Calculated properties

Formula & Space group & System & Functional & Remark & Result \\
\hline
amorphous Ga$_{2}$O$_{3}$ (a-Ga$_{2}$O$_{3}$) & - & O atom (bonded to 3 Ga; 3.32 Å from the defect) at an O vacancy (charge 0; the missing O was bonded to 3 Ga; nearest metals Ga at 1.4 Å, Ga at 1.7 Å, Ga at 2.3 Å, Ga at 3.3 Å and Ga at 3.4 Å) & LAK on r2SCAN geometries & such values missed their lab check; a learned potential made the glass; includes a lasting rearrangement of the glass & nuclear quadrupole coupling constant C_Q of ¹⁷O 5.23 MHz \\
interstitial H in amorphous In-Hf oxide (In:Hf = 5:1) & - & 155-atom sample no. 3, Fermi level at the conduction band minimum, against ½H2 & r²SCAN & a learned potential made the glass; not checked against measurements & site-minimum formation energy, charge +1 -1.02 eV; formation energy E$_{f}$ at the most favorable site for charge -1, with the -1 state restricted to the hydride 0.97 eV \\
wolfram (W) & Im-3m, #229 & Re solute substituting for W at the 71° mixed dislocation with Burgers vector 1/2⟨111⟩, Burgers vector 1/2⟨111⟩, line along ⟨111⟩, glide plane (110), one defect per 8.2 Å of line & RPBE on PBEsol geometries & the same calculation in r2SCAN missed its lab check & E$_{b}$ to the dislocation, positive if attractive 0.48 eV \\
a-Ga-Zn-O (cation ratio Ga:Zn = 2:1) & - & O atom (bonded to 2 Ga and 1 Zn; 3.20 Å from the defect) at interstitial H (charge +1; as a hydroxyl; nearest metals Ga at 2.3 Å, Ga at 2.4 Å, Ga at 2.6 Å, Zn at 2.6 Å and Zn at 3.0 Å) & LAK on r2SCAN geometries & such values missed their lab check; a learned potential made the glass & nuclear quadrupole coupling constant C_Q of ¹⁷O 4.84 MHz \\
gas-phase ligand exchange MoO$_{2}$Br$_{2}$ + CH$_{3}$C(O)OH → MoO$_{2}$(CH$_{3}$C(O)O)Br + HBr & - & - & ωB97M-V//ωB97X-D3(BJ) & this method missed its lab check on transition metals' reaction enthalpies & enthalpy of reaction at 298 K 8.5 kJ/mol; Gibbs free energy change for the reaction at 100 °C and 1 bar 17.9 kJ/mol; Gibbs free energy change for the reaction at 200 °C and 1 bar 20.7 kJ/mol; Gibbs free energy change for the reaction at 300 °C and 1 bar 23.4 kJ/mol; Gibbs free energy change for the reaction at 400 °C and 1 bar 26.1 kJ/mol \\
gaseous MoOFCl & - & name: chlorofluorooxomolybdenum & G0W0@ωB97X-D3(BJ)//ωB97X-D3(BJ) & not checked against measurements & E$_{B}$ of occupied level 7 (numbered from the HOMO, degenerate levels grouped) 13.1 eV; E$_{B}$ of occupied level 8 (numbered from the HOMO, degenerate levels grouped) 14.0 eV; E$_{B}$ of occupied level 9 (numbered from the HOMO, degenerate levels grouped) 14.3 eV; E$_{B}$ of occupied level 10 (numbered from the HOMO, degenerate levels grouped) 14.5 eV; E$_{B}$ of occupied level 11 (numbered from the HOMO, degenerate levels grouped) 14.8 eV; E$_{B}$ of occupied level 12 (numbered from the HOMO, degenerate levels grouped) 15.2 eV \\
cubic Y2O3 & Ia-3 & Ge on Y's site, on the Y site with 6 O neighbours at a mean 2.28 Å, net spin 0 μB at charge +1 and 1 μB at charge 0 & DD-r2SCAN & one charge is never the lowest (negative U); such values missed their lab check & vertical excitation energy from the defect level to the CBM, initial charge state 0 4.51 eV \\
hafnium zirconate (HfZrO$_{4}$) & Pc, #7 & Ag on the Hf site, polar orthorhombic phase, Hf and Zr in alternate (001) planes, charge -1, atom: Ag with 6 O at 2.02 to 2.58 Å, part of the defect & r2SCAN ΔSCF & such values missed their lab check, which had only other elements; less sure, as charge may have moved towards the hole & Ag 3d core-level shift with respect to Ag_Hf in the -3 charge state 3.23 eV; final-state component of the Ag 3d CLS (vs. Ag_Hf with q = -3) -2.08 eV \\
a-Ga-Zn-O (cation ratio Ga:Zn = 1:1) & - & O atom (bonded to 1 Ga and 3 Zn; 3.20 Å from the defect) at an O vacancy holding two H (charge +2; as one H on metal and a hydroxyl; the missing O was bonded to 1 Ga and 2 Zn; nearest metals Ga at 1.7 Å, Zn at 2.1 Å, Zn at 2.1 Å, Zn at 2.9 Å and Zn at 3.8 Å) & LAK on r2SCAN geometries & such values missed their lab check; a learned potential made the glass & nuclear quadrupole coupling constant C_Q of ¹⁷O 1.37 MHz \\
monoclinic hafnium dioxide & - & complex formed by Sn on the Hf site and W on the Hf site, charge +1, spin 1/2, about C1 symmetry, nucleus: Hf with 7 O at 2.03 to 2.24 Å, 3.29 Å from the atom with the most spin & HSE06 & hardly checked against measurements for such a metal; the isotropic part lacks core polarization & isotropic hyperfine coupling constant of ¹⁷⁷Hf 6.41 MHz; ¹⁷⁷Hf anisotropic hyperfine parameter b (A∥ = a + 2b) 0.37 MHz \\
2H-tungsten(IV) selenide & - & complex formed by P on the Se site and Re on the W site, 2H polytype, at the measured lattice, charge 0, atom: Se with 1 Re at 2.51 Å, 2 W at 2.52 to 2.53 Å and 1 P at 3.22 Å, 2.5 Å from the defect & r²SCAN & - & net Bader charge on Se in the ground state -0.45 e; Bader charge difference Δq of Se (defective minus pristine crystal) 0.09 e \\
gallium(III) arsenide (GaAs) & F-43m, #216 & Ni substituting for Ga at the As core of the full 60° dislocation, Burgers vector 1/2⟨110⟩, line along ⟨110⟩, glide plane (111), core structure: glide set, with a 5/7 ring and a single period, one defect per 16.0 Å of line & r²SCAN & not checked against measurements; includes the potential of a charged line, which depends on the cell; an electronic state is unsure & ε(+1/-1) − E$_{VBM}$,bulk at the core 0.53 eV \\
bare Ag(111) surface & - & ordered monolayer of the phosphonic acid C6H7O3P (R-PO(OH)2 → RPO3* + H2, R = phenyl), 3.47 molecules per nm², 1 per cell & BEEF-vdW on rev-vdW-DF2 geometries & not checked against measurements & energy change per molecule on reaction of the gas with the uncoated surface (negative if energy is released) -0.06 eV; bare-substrate work function 4.63 eV \\
Cl-covered Rh(100) at a coverage of 7.0 Cl atoms/nm², starting from the clean surface & - & removal of one surface atom as Rh(g), 1.15 nm² cell & r2SCAN+rVV10 & not checked against measurements; an upper bound; its electronic state is in doubt; r2SCAN+rVV10's magnetism here may be an artefact & lowest removal energy found among the sites, with any ligands supplied by the surface 5.78 eV \\
near-interface N_O with added H in a-SiO$_{2}$/a-InGaZnO$_{4}$ (model 2) & - & 3.5 Å into the amorphous InGaZnO4 from interface 2 & TASK & one site in one model; the glass itself may hold the carrier; the passivant doesn't stay bonded at the defect; includes a wider rearrangement of the stack; an unsure charge correction; its depth differs with its charge; the same calculation in HSE06 missed its lab check & thermodynamic charge-state transition energy (+4/0) measured from the valence band top of amorphous InGaZnO$_{4}$ 0.12 eV \\
GaN with dual cation substitution by Ca (16.7%) and Ti (16.7%) in the layered-hexagonal (h-BN-type) phase, layers held planar & - & clamped to the wurtzite phase's (0001) plane at 0% biaxial strain, one quasi-random Ga32Ca8Ti8N48 cell & PBEsol & not checked against measurements & ΔE relative to the wurtzite film 354.6 meV per formula unit \\
bare RuAl(110) & - & ordered monolayer of the amine C12H27N (R-NH2 → RNH2*, R = dodecyl), 3.19 molecules per nm², 2 per cell & rev-vdW-DF2 & r2SCAN+rVV10's magnetism here may be an artefact & number of gauche dihedrals in the tail chains 0 per cell; avg. no. of bonds to substrate 1 per molecule; average N–Ru bond length (molecule–surface) 2.24 Å \\
tetragonal SrTiO3 & I4/mcm & Cr on Ti's site, charge +1, spin 1/2, about C1 symmetry, nucleus: Sr with 12 O at 2.65 to 2.95 Å, 3.31 Å from the atom with the most spin & DD-PBE0 on HSE06 geometries & some of the distortion may be the host's own; the isotropic part lacks core polarization & isotropic hyperfine interaction constant A$_{iso}$ for ⁸⁷Sr -0.39 MHz; axial hyperfine constant b(⁸⁷Sr) (with A∥ = a + 2b) -0.14 MHz \\
amorphous In-Ga-Zn oxide (In:Ga:Zn = 2:1:3) & - & O atom (bonded to 2 Ga and 1 Zn; 3.11 Å from the defect) at an O vacancy holding two H (charge +2; as one H on metal and a hydroxyl; the missing O was bonded to 2 In and 2 Zn; nearest metals In at 2.1 Å, In at 2.2 Å, Zn at 2.6 Å, Zn at 3.1 Å and Zn at 3.2 Å) & HSE06 on r2SCAN geometries & such values missed their lab check; a learned potential made the glass & nuclear quadrupole coupling constant C_Q of ¹⁷O 5.31 MHz \\
CCHCHCHCHC* → 2 CHCHC* on Si-terminated Mo$_{5}$Si$_{3}$(110) & - & - & RPBE//rev-vdW-DF2 & - & activation energy from the adsorbed reactant 1.67 eV \\
elementary step SiH$_{2}$I$_{2}$* → SiH$_{2}$I* + I* on the Si termination of NiSi$_{2}$(111) at 8.7 nm⁻² Cl precoverage & - & 1.15 nm² cell & RPBE//rev-vdW-DF2 & the barrier may be too high, as the path starts above the reactants' lowest state; the surface itself rearranges; the layer rearranges into a higher form than its reference, and a lower one may exist & transition-state energy referenced to the vapour-phase reactant 4.14 eV \\
gas-phase dissociation TeMePh⁺ → TeMe + Ph⁺ & - & - & ωB97M-V//ωB97X-D3(BJ) & not checked against measurements & dissociation energy at 0 K 3.27 eV \\
wurtzite AlN & P63mc & Ta on Al's site, charge -1, spin 3/2, about Cs symmetry, nucleus: N with 4 Al at 1.85 to 1.91 Å, 3.53 Å from the atom with the most spin & HSE06 & sensitive to the k-mesh & nitrogen-14 hyperfine interaction tensor eigenvalue closest to zero 11.2 MHz; nitrogen-14 hyperfine interaction tensor eigenvalue with the middle absolute value 11.2 MHz; ¹⁴N hyperfine A-tensor eigenvalue with the largest absolute value 13.9 MHz; part of the ¹⁴N hyperfine constant a$_{iso}$ due to core-electron spin polarization -0.62 MHz \\
clean Ru(0001) surface & - & band of the umbrella of CH3 bonded to O (one mode per cell) at the reacting site before the step OMe* → O* + CH3* (earlier: OMe is adsorbed alone), 1.0 nm² cell & r2SCAN+rVV10 & not checked against measurements & IR intensity per cell from the dynamic dipole normal to the surface 0.6 km/mol \\
coherent Rh(111)/Ru(0001) interface doped with Ta & - & one solute atom per 0.75 nm², matched at 1:1 surface cells, rotated by 0°, Ru strained by -0.6% and -0.6% & PBEsol & the same calculation in r2SCAN missed its lab check; an idealized interface, with no sites tried inside the Ru; the conductor would break within itself first & free-surface minus interface segregation energy per solute atom (Rice-Wang, negative = embrittling), with the solute on the Ru fracture surface 2.52 eV \\
gas-phase ion-pair formation e⁻ + YCl3(NHMe2) → YCl2(NHMe2)⁺ + Cl⁻ + e⁻ & - & - & CCSD(T)//ωB97X-D3(BJ) & not checked against measurements & thermochemical reaction threshold ΔE(0 K) 7.66 eV \\
a-In-Zn-O (cation ratio In:Zn = 2:1) & - & O atom (bonded to 3 In and 1 Zn; 2.84 Å from the defect) at an O vacancy (charge 0; the missing O was bonded to 2 In and 1 Zn; nearest metals In at 1.5 Å, In at 1.9 Å, Zn at 2.1 Å, Zn at 3.6 Å and In at 3.6 Å) & LAK on r2SCAN geometries & such values missed their lab check; a learned potential made the glass; includes a lasting rearrangement of the glass & nuclear quadrupole coupling constant C_Q of ¹⁷O 2.49 MHz \\
amorphous Y2Si2O7 & - & reaction Si-O + NH3 → Si-NH2 + H-O of one molecule with one Si-O bond, at one 1.61 Å bond picked for a low transition state, with the attacked Si bonded to 4 O, and the leaving O to 1 Si and 2 Y at angles of 120° and 130° to the bond & PBE0-D3(BJ) on r2SCAN+rVV10 geometries & the same calculation in r2SCAN+rVV10 missed its lab check on reaction energies; a learned potential made the glass; other bonds change too; the search is unsure in glasses with a metal; the attacked bond doesn't fully break & reaction energy ΔE referenced to the isolated molecule and the bare glass, negative if favorable 0.30 eV \\
wurtzite Al0.67Sc0.33N with Mg on 2.08% of the cation sites and Si on 2.08% of the cation sites & - & stress-free, one quasi-random Al30Sc16SiMgN48 cell, uniform polarization reversal through the layered hexagonal structure & HSE06 on r2SCAN+rVV10 geometries & not checked against measurements & transition-state energy for polarization switching, relative to the initial polar state 82.6 meV per formula unit \\
amorphous In-Ga-Zn-O (In:Ga:Zn = 1:3:6) & - & Ga atom (bonded to 4 O; 2.67 Å from the defect) at interstitial H (charge -1; as a hydroxyl; nearest metals Zn at 2.6 Å, Zn at 2.6 Å, Zn at 2.6 Å, Ga at 2.7 Å and Zn at 2.7 Å) & LAK on r2SCAN geometries & such values missed their lab check; a learned potential made the glass; metals trap two of the electrons, and in HSE06 such forms are almost never as stable as charge +1; includes a lasting rearrangement of the glass & nuclear quadrupole coupling constant C_Q of ⁷¹Ga -17.3 MHz \\
dititanium nitride (Ti$_{2}$N) & P4$_{2}$/mnm, #136 & bound P–vacancy pair, with the vacancy on the Ti site, & PBEsol on rescaled r2SCAN geometries & not checked against measurements; the lowest interstitial has a host atom off its site, which may take a high barrier to reach; in the undisturbed crystal it would dissolve less, bind to vacancies more strongly and perhaps move faster & log₁₀ c$_{v}$ for 50% P trapping at 100 °C (c$_{v}$ in vacancies per host atom) -19.9; log₁₀ c$_{v}$ for 50% P trapping at 400 °C (c$_{v}$ in vacancies per host atom) -11.3; log₁₀ c$_{v}$ for 50% P trapping at 800 °C (c$_{v}$ in vacancies per host atom) -7.3 \\
short-circuited Nb(001)/Hf$_{0.5}$Zr$_{0.5}$O$_{2}$(001)/Nb(001) capacitor with the film in the ferroelectric Pca2_1 phase & - & 8 cation planes thick, ordered alloy, bcc Nb strained to fit the film, abrupt single-domain model, polarization counted from cubic fluorite & RPBE on r2SCAN+rVV10 geometries & not checked against measurements & out-of-plane electric field in the film (negative when opposite to the polarization) -1.6 MV/cm \\